Computed values

In2O3 (Ia-3) with Sb on 1.56% of the In sites (4.8×10²⁰ cm⁻³), periodic array of neutral dopants, site beside 6 O, at the undoped r2SCAN lattice, no spin-orbit coupling by TASK on r2SCAN geometries (remark: the same calculation in HSE06 missed its lab check) => electron optical effective mass 0.382 mₑ, unscreened free-carrier plasma energy 1.86 eV
γ-InSe (R3m) doped with Cl on 3.12% of the Se sites (5.3×10²⁰ cm⁻³), bulk layered structure, periodic neutral dopants, site beside 3 In in the upper half of the layer (along z), host r2SCAN+rVV10 lattice, SOC off by r2SCAN on r2SCAN+rVV10 geometries (remark: the same calculation in HSE06 missed its lab check; the sampled k-points may miss some valleys) => electron optical effective mass 0.366 mₑ, unscreened free-carrier plasma energy 1.41 eV